formula	system	functional	remark	thermodynamic threshold energy at 0 K [eV]
gas-phase dissociative electron attachment e⁻ + Ge(OH)(acac) → Ge(OH) + acac⁻	acac: acetylacetonato	ωB97M-V//ωB97X-D3(BJ)	not checked against measurements	1.34
the gas-phase ion-pair formation e⁻ + GeCl3(dmae) → GeCl2(dmae)⁺ + Cl⁻ + e⁻	dmae: 2-dimethylaminoethoxo	PBE0-D3(BJ)//ωB97X-D3(BJ)	not checked against measurements	5.87
the gas-phase dissociative ionization e⁻ + SiMe2(nPr) → SiMe2⁺ + nPr + 2 e⁻	-	r2SCAN-D4//ωB97X-D3(BJ)	not checked against measurements	10.09
the gas-phase dissociative electron attachment e⁻ + ScCl3(C2H4) → ScCl2(C2H4) + Cl⁻	-	PBE0-D3(BJ)//ωB97X-D3(BJ)	not checked against measurements	0.85
the gas-phase dissociative ionization e⁻ + Ir(Me-amd)(C2H4) → Ir(Me-amd) + C2H4⁺ + 2 e⁻	Me-amd: N,N'-dimethylacetamidinato	PBE0-D3(BJ)//ωB97X-D3(BJ)	not checked against measurements	12.93
gas-phase dissociative ionization e⁻ + SnMe(NH2) → SnMe⁺ + NH2 + 2 e⁻	-	CCSD(T)//ωB97X-D3(BJ)	not checked against measurements	10.04
the gas-phase ion-pair formation e⁻ + GeH2MeCl → GeH2Me⁺ + Cl⁻ + e⁻	-	PBE0-D3(BJ)//ωB97X-D3(BJ)	not checked against measurements	8.01
the gas-phase dissociative electron attachment e⁻ + SnCl(NH2) → SnCl + NH2⁻	-	PBE0-D3(BJ)//ωB97X-D3(BJ)	not checked against measurements	2.63
gas-phase ion-pair formation e⁻ + Sn(NEtMe)2 → Sn(NEtMe)⁻ + NEtMe⁺ (rearranged) + e⁻	-	B2GP-PLYP-D3(BJ)//ωB97X-D3(BJ)	not checked against measurements	7.17
the gas-phase dissociative ionization e⁻ + LaOCl → LaCl + O⁺ + 2 e⁻	-	B2GP-PLYP-D3(BJ)//ωB97X-D3(BJ)	not checked against measurements; a ground state's spin is unsure	21.22
gas-phase dissociative electron attachment e⁻ + TiCl4(PMe3) → TiCl3(PMe3)⁻ + Cl	-	B2GP-PLYP-D3(BJ)//ωB97X-D3(BJ)	not checked against measurements	2.02
the gas-phase dissociative ionization e⁻ + CH2=NH → CH2 + NH⁺ + 2 e⁻	parent molecule: methanimine	CCSD(T)//ωB97X-D3(BJ)	a ground state's spin is unsure; spin-contaminated	20.16
the gas-phase dissociative electron attachment e⁻ + As(OH) → As + OH⁻	-	r2SCAN-D4//ωB97X-D3(BJ)	not checked against measurements	1.63
gas-phase dissociative ionization e⁻ + ZrCl3(Me-amd) → ZrCl3⁺ + Me-amd + 2 e⁻	Me-amd: N,N'-dimethylacetamidinato	B2GP-PLYP-D3(BJ)//ωB97X-D3(BJ)	not checked against measurements	12.84
gas-phase dissociative electron attachment e⁻ + CuH(dmap) → CuH + dmap⁻	dmap: 1-dimethylamino-2-propoxo	r2SCAN-D4//ωB97X-D3(BJ)	not checked against measurements	1.21
gas-phase dissociative electron attachment e⁻ + c-C4H2F4 → C4HF4 (SMILES FC1(F)[C]=CC1(F)F) + H⁻	parent molecule: 3,3,4,4-tetrafluorocyclobutene	B2GP-PLYP-D3(BJ)//ωB97X-D3(BJ)	not checked against measurements	4.44
the gas-phase dissociative ionization e⁻ + CHCl2I → CHCl2 + I⁺ + 2 e⁻	-	B2GP-PLYP-D3(BJ)//ωB97X-D3(BJ)	this method's mean absolute error is over its lab check's limit	12.10
gas-phase dissociative ionization e⁻ + Hf(vinyl)(OMe)3 → Hf(OMe)3⁺ + C2H3 + 2 e⁻	-	ωB97M-V//ωB97X-D3(BJ)	not checked against measurements	9.72
gas-phase dissociative ionization e⁻ + CuCl(vtms) → Cu(vtms)⁺ (rearranged) + Cl + 2 e⁻	vtms: vinyltrimethylsilane	PBE0-D3(BJ)//ωB97X-D3(BJ)	not checked against measurements	10.51
the gas-phase dissociative ionization e⁻ + SiHBrI2 → SiHI2 + Br⁺ + 2 e⁻	-	CCSD(T)//ωB97X-D3(BJ)	not checked against measurements	15.38
the gas-phase ion-pair formation e⁻ + GeF2(NH2)2 → GeF2(NH2)⁺ + NH2⁻ + e⁻	-	r2SCAN-D4//ωB97X-D3(BJ)	not checked against measurements	11.60
gas-phase dissociative electron attachment e⁻ + Mg(OH)(OiPr) → Mg(OiPr)⁻ + OH	-	CCSD(T)//ωB97X-D3(BJ)	not checked against measurements	3.44
gas-phase dissociative electron attachment e⁻ + Sn(tBu)(NMe2)2 → Sn(tBu)(NMe2) + NMe2⁻	-	PBE0-D3(BJ)//ωB97X-D3(BJ)	not checked against measurements	0.78
polar dissociation of an isolated SiBr2I2 molecule to SiBr2I⁺ and I⁻ by electron impact	-	CCSD(T)//ωB97X-D3(BJ)	not checked against measurements	7.35